| formula | space group | method | result |
|---|---|---|---|
| NdPt3B | P4mm | r2SCAN meta-GGA | CIE L* 82; a* value 3; b* 3; C* 4 |
| KH3PO3F | P2_1/c | r2SCAN meta-GGA | average Bader charge of K 0.90 e; average Bader charge of H 0.27 e; average Bader charge of P 3.67 e; average Bader charge of O -1.52 e; average Bader charge of F -0.81 e |
| CaCu3P2 | C2/m | r2SCAN meta-GGA | ratio of absorption cross-section to particle volume for a small sphere suspended in water at wavelengths of 400 to 700 nm 12 μm²/μm³; ratio of absorption cross-section to particle volume for a small sphere suspended in water at wavelengths of 700 to 1350 nm 5.4 μm²/μm³ |
| IrNb3S6 | P6_322 | HSE06 hybrid DFT | calculated bandgap 0.00 eV |
| TaCrMnGa | F-43m | r2SCAN meta-GGA | E_form -0.11 eV/atom |
| β-gallium selenide | P6_3/mmc | r2SCAN+rVV10 | EFG Vzz (Ga) -8.46 ×10²¹ V/m²; Ga quadrupolar asymmetry parameter ηQ 0.00; size of the Ga NMR quadrupolar coupling CQ 35.0 MHz; highest NQR transition frequency for Ga 17.5 MHz; EFG Vzz (Se) -10.1 ×10²¹ V/m²; Se quadrupolar asymmetry parameter ηQ 0.00 |
| goosecreekite (CaAl2Si6O16·5H2O) | - | r2SCAN meta-GGA | r²SCAN bandgap excluding SOC 5.91 eV |
| Ag2GeSbS4 | Pmn2_1 | r2SCAN meta-GGA | avg. Bader vol. (Ag) 21.7 Å3; avg. Bader vol. (Ge) 13.7 Å3; avg. Bader vol. (Sb) 28.2 Å3; avg. Bader vol. (S) 26.2 Å3 |
| U2Co6Al19 | C2/m | r2SCAN meta-GGA | density of electronic states at εF 0.31 per eV per atom |
| Mg2In5 | P4/mbm | r2SCAN meta-GGA | width of the photon-energy range with hyperbolic dispersion 0.00 eV; average interband ε₂ between 800 and 2500 nm 62 |
| La8Zn2Ge | C2/m | r2SCAN meta-GGA | reflectance at a wavelength of 450 nm 63 %; reflectance at a wavelength of 550 nm 66 %; reflectance at a wavelength of 633 nm 65 %; reflectance at a wavelength of 650 nm 65 % |
| IrPdAl2 | P4/mmm | r2SCAN meta-GGA | CIE L* 76; a* value -1; b* 15; C* 15 |